Computed values

NaReO$_4$ (I$\bar{4}$) | optB86b-vdW | average volume per atom 33.1 Å³/atom